Computed values

CdHg2S3TeZn (No. 8) by MACE-MPA-0 (machine-learned potential) -> VRH shear modulus G 15.11 GPa, Hill-averaged Young's modulus 40.65 GPa, largest normal-mode wavenumber at the simulation cell's Brillouin-zone center 262.0 cm-1, formation energy referenced to the Cm phases of CdHg2ZnTe4 and CdHg2ZnS4 53.69 meV atom⁻¹, Poisson's ratio (Voigt–Reuss–Hill average) 0.345, v_L (polycrystal) 3.240 km/s
intermetallic TiNb5W2Al4 (No. 107) by r²SCAN -> a-axis lattice constant 4.743 Å, c-axis lattice parameter 17.75 Å, crystallographic density D_x 8.219 g/cm^3, average distance from each atom to its closest neighbor 2.788 Å, minimum first-shell distance around Ti 2.791 Å, longest Ti bond length in the first coordination shell 3.354 Å
intermetallic SrMgZn2Al2 (No. 164) by PBEsol+D3(BJ) -> DOS near E_F (about ±0.2 eV) 0.386 states/eV per atom
NbNi3 (Pm-3n) by PET-OMAD-S (machine-learned potential) (remark: doubtful: the cell is unstable against strain in DFT) -> C11 392.6 GPa, C12 116.3 GPa, C44 -5.33 GPa
KNaTa2O6 (potassium sodium tantalum oxide) (No. 225), -4.5% biaxial strain parallel to (001), zero out-of-plane strain by HSE06+BSE -> lowest direct exciton binding energy 0.457 eV, refractive index n at 589 nm with electron-hole interaction 2.266
intermetallic HfTa2W3 (No. 38), at the lattice parameters of TiTa2W3 by AM05 -> DOS near E_F (about ±0.2 eV) 0.866 states/eV per atom
Cs2AgTaSe4 (Fddd) by GGA-PBEsol -> theoretical band gap 2.12 eV
InAlPAs (Pmm2) by PET-MAD-S 1.6 (machine-learned potential) -> average lattice thermal conductivity at 300 K 27.70 W/(m·K), direction-averaged lattice contribution to the thermal conductivity at 300 K with every element isotopically pure 27.78 W/(m·K)